Simulation summary

## In$_{4}$Te$_{2}$SeS, 2D sheet, -1.5% uniaxial strain along the shortest lattice vector
DFT (LDA) results
calculated E$_{g}$: 0.78 eV

## MnSe (manganese(II) selenide) in I$\bar{4}$m2, ε$_{biax}$ = +1% in the (110) plane
MACE-MPA-0 (machine-learned potential) results
largest normal-mode wavenumber at the simulation cell's Brillouin-zone center: 179.4 1/cm

## Pb$_{2}$HfTiO$_{6}$ (lead hafnium titanium oxide) in I4mm, biaxially strained by +2% in the (100) plane, cell otherwise fixed
DFT-r2SCAN results
remark: doubtful
effective mass of electrons: 0.74 m₀

## AuIn$_{5}$S$_{8}$ (gold indium sulfide) in F$\bar{4}$3m, at the lattice parameters of AgIn$_{5}$S$_{8}$
DFT-PBEsol results
⟨d$_{NN}$⟩: 2.510 Å
mean distance d$_{avg}$ of the 4 nearest atoms from the Au site: 2.449 Å

## YNi$_{2}$B$_{2}$C (yttrium nickel borocarbide) in I4/mmm, ε$_{biax}$ = +1.5% in the (110) plane
DFT-PBE results
electronic density of states near the Fermi level (within about 0.2 eV): 0.514 states/eV per atom
energy relative to the unstrained structure: 5.107 meV per atom
mean in-plane stress (negative in compression): 5.305 GPa

## C15 CeMg$_{2}$ in Fd$\bar{3}$m
DFT-PBEsol results
ΔE$_{f}$: 0.09 eV per atom

## zinc-blende AlAs in F-43m, -1% biaxial strain in the (001) plane
DFT-PBE results
energy relative to the unstrained structure: 1.637 meV per atom
mean in-plane stress (negative in compression): -1.101 GPa

## SnZnO$_{2}$ (tin zinc oxide) in P4mm, under 1.5 GPa pressure
rVV10 results
calculated E$_{g}$: 1.26 eV